Compound, Space group, Case, Method, Remark, Hf-177 isotropic HFCC [MHz], Axial part (A∥ − A_iso)/2 of the ¹⁷⁷Hf hyperfine tensor [MHz]
HfO2, Pca21, "Al on Hf's site next to interstitial H, charge -1, spin 1/2, about C1 symmetry, nucleus: Hf with 7 O at 2.05 to 2.44 Å, with the most spin", PBEsol on HSE06 geometries, "hardly checked against measurements for such a metal; this charge is never the stable one; the electron may be partly the host's own; the orbital term is left out, and may be large; the isotropic part lacks core polarization", 8.65, 6.50